| Formula | Symmetry | Method | Remark | Bulk modulus [GPa] |
|---|---|---|---|---|
| Ni3P4PdTi3 | Pm, No. 6 | SevenNet-l3i5 (machine-learned potential) | - | 158 |
| HfNb2Se6Te2Zr | Pm, No. 6 | r2SCAN+rVV10 | - | 37 |
| niobia | C2/m, No. 12 | AM05 | doubtful: a label or description may not fit the structure that was computed | 69 |
| FeMnSi | P-62m, No. 189 | DFT-PBEsol | - | 194 |
| AuNi2Ta | Fmmm, No. 69 | DFT-PBEsol | - | 233 |
| As4Ga4InSb | Imm2, No. 44 | PET-OMAD-S (machine-learned potential) | - | 57 |
| CN3Ti6V2 | Cm, No. 8 | DFT-PBEsol | - | 194 |
| Ba3O9Ru2Zn | P-3m1, No. 164 | SevenNet-0 (machine-learned potential) | - | 121 |
| Br2I4KNbRb | C2, No. 5 | PET-OMAD-S (machine-learned potential) | - | 12 |
| Y2InP | R-3m | DFT-PBEsol | - | 64 |
| BeZnTe2 | Cm | DFT-r2SCAN | - | 55 |
| InPtTh | P-62m, No. 189 | PET-OMat-S (machine-learned potential) | - | 112 |